Computed values

CsRb2KS2 in #115, +3.6% strain along [100], no Poisson relaxation
functional: DFT (r2SCAN)
calculated E_gap: 2.28 eV

Rb2AcYTe4 in #10
functional: DFT (LDA)
calculated E_gap: 1.47 eV

In3Al2As2P3 in #44
functional: DFT (PBEsol)
calculated E_gap: 0.78 eV

CaC2-type BaO2, -4.5% biaxial strain in (110), no Poisson relaxation
functional: AM05
calculated E_gap: 1.95 eV

RuCuGa2 in #123, at the lattice parameters of RuIrGa2
functional: GAM
calculated E_gap: 0.00 eV

Ba10SrLa in #139
functional: DFT (PBEsol)
calculated E_gap: 0.00 eV

In2Al4Se5S in #8
functional: DFT (LDA)
calculated E_gap: 1.29 eV

ZrP2 in #191
functional: HISS
calculated E_gap: 0.00 eV

BaCdOPo in P63mc, +2.25% biaxial strain in the (10-10) plane
functional: vdW-DF2
calculated E_gap: 0.29 eV

MgCN2 in #166, biaxially strained by +0.5% in the (11-20) plane
functional: HSE12s
calculated E_gap: 5.17 eV

Mn5SbTe2 in #139
functional: hybrid DFT (HSE06)
calculated E_gap: 0.00 eV

Mo5Ge2Si3 in #123
functional: MVS
calculated E_gap: 0.00 eV

Ta3Mn2Fe in P4/mmm
functional: hybrid DFT (HSE06)
remark: doubtful: the cell isn't fully relaxed
calculated E_gap: 0.00 eV

Hf2NbIrO8 in Cmm2
functional: hybrid DFT (HSE06)
calculated E_gap: 1.90 eV

RuNO2F6 in #65
functional: r2SCANh
calculated E_gap: 3.17 eV

DyNi4Sn in #65
functional: PBEsol+DMFT
remark: 4f levels left out
calculated E_gap: 0.00 eV